Computed values

## initially bare Si(100), with buckled dimers (p(2×2)), then modified (added HF: 0.8 per nm²), recoil ejection of H from the surface, kick along the outward normal to the H atom, which has 1 H-Si bond to the surface and lies 0.07 Å below the highest atom, 1.18 nm² cell at 0 K
PBEsol on r²SCAN geometries results
remark: the same calculation in r2SCAN missed its lab check on differences between elements' cohesive energies
rigid dissociation energy for loss of neutral H (no atoms relaxed): 3.45 eV